The (10-10) surface of Mg2CdO3 (P-3m1) (10.6 Å film) was studied in HSEsol, where its conduction band minimum below the vacuum level equals 3.8 eV.